DFT-LDA predicts that zirconium vanadium selenide (ZrVSe4) in Pc ((001)-plane biaxial strain: -1.2%) has an electronic DOS in a window of about ±0.4 eV centered on the Fermi energy of 0.383 states/eV per atom, a spin polarisation near the Fermi level of 68.83 % and a maximum site-projected spin moment of 1.488 μB.
MACE-MPA-0 (machine-learned potential) gives copper zirconium nitride (CuZrN2) in R-3m a lowest zone-center optical phonon frequency (negative if imaginary) of -88.41 cm-1.
r2SCAN meta-GGA predicts that Li5PS4Cl2 in Amm2 (+1% biaxial strain parallel to (001), zero out-of-plane strain) has an electron effective mass m* of 1.21 m₀.
DFT (PBEsol) predicts that the Rh-Co compound RhCo3 in P-6m2 (at 10 GPa) has an atomic volume of 10.9 Å3/atom.
HSE06@PBE predicts that Cd2SSe in I212121 (+2% biaxial strain in the (001) plane, other dimensions held) has a calculated minimum direct energy gap of 1.437 eV.
DFT-LDA predicts that tungsten fluoride (W2F5) in C2/c has a density of 8.609 g/cc, a nearest-neighbor distance averaged over all atoms of 1.990 angstrom, a length of lattice vector a of 9.641 angstrom, a b lattice parameter of 7.751 angstrom, a unit cell dimension c of 5.812 angstrom and an angle β between the conventional lattice vectors a and c of 124.7 degrees.
PBE0@PBE predicts that HfZr3O8 in Amm2 has a calculated minimum direct energy gap of 6.969 eV.
DFT (PBE) predicts that the Al-Mo compound AlMo in Cmmm (at the lattice parameters of TiMo) has a lowest zone-center optical phonon frequency (negative if imaginary) of -85.78 cm-1.
DFT (PBE) gives Al2PAs in P3m1 a calculated minimum direct energy gap of 1.855 eV.
r2SCAN meta-GGA gives In3GaTe2Se2 in F222 (at 1.5 GPa) an atomic volume of 28.4 Å3/atom.
MACE-MPA-0 (machine-learned potential) gives Sn3Si2Ge5 in R3m an atomic volume of 25.9 Å3/atom.
PET-OMAD-S (machine-learned potential) gives SnGe4SeTe4 in Cm ((010)-plane biaxial strain: -1%) an atomic volume of 25.9 Å3/atom.
PBE+D3(BJ) predicts that InNbS2Se2 in P3m1 has an atomic volume of 21.2 Å3/atom.
GW (G0W0@PBE) predicts that InOBr in Pmmn (+4.5% uniaxial strain along [010]) has a calculated minimum direct energy gap of 3.529 eV.
SevenNet-l3i5 (machine-learned potential) predicts that hafnium zirconium oxide (HfZrO4) in Pmmn (ε_[100] = -1.6%, uniaxial) has a strain energy of 1.830 meV/atom and a uniaxial tensile stress (negative in compression) of -3.194 GPa.
PBE+D3(BJ) predicts that palladium sulfide (PdS2) in Pbca ((001)-plane biaxial strain: -2.4%) has a mean in-plane stress σ_∥ (positive = tensile) of -4.226 GPa.